At the DFT (r2SCAN) level, Sc5Zr4Zn (P4/mmm) shows a mean Bader charge (Sc) of 1.12 e, a mean Bader charge (Zr) of -1.02 e and a mean Bader charge (Zn) of -1.50 e. At the DFT (r2SCAN) level, CaMg2Ga4 (C2/c) shows a mean Bader charge (Ca) of 1.39 e, a mean Bader charge (Mg) of 1.48 e and a mean Bader charge (Ga) of -1.09 e. At the DFT (r2SCAN) level, Zr6MoBi2 (P-62m) shows a mean Bader charge (Zr) of 0.94 e, a mean Bader charge (Mo) of -2.28 e and a mean Bader charge (Bi) of -1.68 e. According to DFT (r2SCAN), Y₃CoAg₂ (#65) has a mean Bader charge (Y) of 1.53 e, a mean Bader charge (Co) of -1.57 e and a mean Bader charge (Ag) of -1.51 e. According to r2SCAN+U, NaPuWO4(SeO4) (I-4) has a mean Bader charge (Na) of 0.91 e, a mean Bader charge (Pu) of 2.30 e, a mean Bader charge (W) of 3.06 e, a mean Bader charge (Se) of 2.99 e and a mean Bader charge (O) of -1.16 e. At the DFT (r2SCAN) level, Y₂Pd₃Au₄ (#12) shows a mean Bader charge (Y) of 1.80 e, a mean Bader charge (Pd) of -0.41 e and a mean Bader charge (Au) of -0.59 e. At the DFT (r2SCAN) level, Rb2ZnPd3F12 (C2/m) shows a mean Bader charge (Rb) of 0.94 e, a mean Bader charge (Zn) of 1.55 e, a mean Bader charge (Pd) of 1.52 e and a mean Bader charge (F) of -0.67 e. According to DFT (r2SCAN), CaPt₂GaGe (#129) has a mean Bader charge (Ca) of 1.46 e, a mean Bader charge (Pt) of -1.16 e, a mean Bader charge (Ga) of 0.47 e and a mean Bader charge (Ge) of 0.39 e. At the DFT (r2SCAN) level, Cu₅Au (#65) shows a mean Bader charge (Cu) of 0.12 e and a mean Bader charge (Au) of -0.59 e. According to r2SCAN+U, LiV₃O₃F₇ (#1) has a mean Bader charge (Li) of 0.92 e, a mean Bader charge (V) of 2.29 e, a mean Bader charge (O) of -0.92 e and a mean Bader charge (F) of -0.72 e. At the DFT (r2SCAN) level, AgScHfS₄ (#74) shows a mean Bader charge (Ag) of 0.50 e, a mean Bader charge (Sc) of 1.88 e, a mean Bader charge (Hf) of 2.27 e and a mean Bader charge (S) of -1.16 e. According to DFT (r2SCAN), ScCuAuZn (F-43m) has a mean Bader charge (Sc) of 1.61 e, a mean Bader charge (Cu) of -0.44 e, a mean Bader charge (Au) of -1.34 e and a mean Bader charge (Zn) of 0.16 e. According to DFT (r2SCAN), Hf3Mo3As2P (P-62m) has a mean Bader charge (Hf) of 1.53 e, a mean Bader charge (Mo) of -0.09 e, a mean Bader charge (As) of -1.49 e and a mean Bader charge (P) of -1.34 e. At the DFT (r2SCAN) level, Ho₃Cu₄Ge₄ (#71) shows a mean Bader charge (Ho) of 1.58 e, a mean Bader charge (Cu) of -0.24 e and a mean Bader charge (Ge) of -0.94 e. At the r2SCAN+rVV10 level, bismuth sulfide bromide (#62) shows a mean Bader charge (Bi) of 1.41 e, a mean Bader charge (S) of -0.85 e and a mean Bader charge (Br) of -0.57 e. At the r2SCAN+rVV10 level, SrSnSb (P4/nmm) shows a mean Bader charge (Sr) of 1.41 e, a mean Bader charge (Sn) of -0.10 e and a mean Bader charge (Sb) of -1.31 e. According to DFT (r2SCAN), La₂Pt₃Al₅ (#36) has a mean Bader charge (La) of 1.40 e, a mean Bader charge (Pt) of -3.24 e and a mean Bader charge (Al) of 1.38 e. At the DFT (r2SCAN) level, Bi₃O₅ (#2) shows a mean Bader charge (Bi) of 2.04 e and a mean Bader charge (O) of -1.23 e. According to DFT (r2SCAN), Ba₂Au₆InGe (#12) has a mean Bader charge (Ba) of 1.42 e, a mean Bader charge (Au) of -0.62 e, a mean Bader charge (In) of 0.56 e and a mean Bader charge (Ge) of 0.35 e. At the DFT (r2SCAN) level, ordered ZrRhCuIn₀.₅Al₀.₅ (#115) shows a mean Bader charge (Zr) of 1.60 e, a mean Bader charge (Rh) of -1.73 e, a mean Bader charge (Cu) of -0.60 e, a mean Bader charge (In) of 0.10 e and a mean Bader charge (Al) of 1.35 e. At the r2SCAN+rVV10 level, C₁₄H₆Br₄F₄I₂N₆ (#2) shows a mean Bader charge (C) of 0.57 e, a mean Bader charge (H) of 0.36 e, a mean Bader charge (N) of -1.30 e, a mean Bader charge (I) of 0.30 e, a mean Bader charge (Br) of -0.05 e and a mean Bader charge (F) of -0.69 e. At the DFT (r2SCAN) level, Fe₂AlSi (#123) shows a mean Bader charge (Fe) of -1.20 e, a mean Bader charge (Al) of 2.07 e and a mean Bader charge (Si) of 0.34 e. According to r2SCAN+U, Ba₂SrFe₂O₆ (#139) has a mean Bader charge (Ba) of 1.53 e, a mean Bader charge (Sr) of 1.60 e, a mean Bader charge (Fe) of 1.76 e and a mean Bader charge (O) of -1.36 e. According to DFT (r2SCAN), Ba₂Cu₃Zn (#69) has a mean Bader charge (Ba) of 1.16 e, a mean Bader charge (Cu) of -0.63 e and a mean Bader charge (Zn) of -0.44 e. According to DFT (r2SCAN), Nb₂NiIr₅ (#38) has a mean Bader charge (Nb) of 1.61 e, a mean Bader charge (Ni) of -0.02 e and a mean Bader charge (Ir) of -0.64 e. According to DFT (r2SCAN), Ba2CuAu3Sn4 (P-4m2) has a mean Bader charge (Ba) of 1.31 e, a mean Bader charge (Cu) of -0.24 e, a mean Bader charge (Au) of -1.04 e and a mean Bader charge (Sn) of 0.18 e. According to r2SCAN+U, inverse spinel nickel cobaltite (#91) has a mean Bader charge (Ni) of 1.42 e, a mean Bader charge (Co) of 1.46 e and a mean Bader charge (O) of -1.09 e. At the r2SCAN+rVV10 level, NaAuTe₂ (#14) shows a mean Bader charge (Na) of 0.84 e, a mean Bader charge (Au) of -0.23 e and a mean Bader charge (Te) of -0.30 e. According to r2SCAN+rVV10, Hf2I3Br3 (P-62m) has a mean Bader charge (Hf) of 1.76 e, a mean Bader charge (I) of -0.53 e and a mean Bader charge (Br) of -0.65 e. At the DFT (r2SCAN) level, Rh₂PtSn₄ (#12) shows a mean Bader charge (Rh) of -0.74 e, a mean Bader charge (Pt) of -0.98 e and a mean Bader charge (Sn) of 0.62 e. According to DFT (r2SCAN), BaSr5Pt3 (P2/m) has a mean Bader charge (Ba) of 1.05 e, a mean Bader charge (Sr) of 1.14 e and a mean Bader charge (Pt) of -2.25 e. At the DFT (r2SCAN) level, Zr₂TiNiPd₃As₄ (#6) shows a mean Bader charge (Zr) of 1.67 e, a mean Bader charge (Ti) of 1.45 e, a mean Bader charge (Ni) of -0.15 e, a mean Bader charge (Pd) of -0.44 e and a mean Bader charge (As) of -0.83 e.